DFT results

| Compound | Symmetry | Functional | Remark | E_form [eV per atom] |
|---|---|---|---|---|
| WTaN2 | No. 156 | PBE | doubtful: it includes the strain energy of another functional's geometry | -0.3 |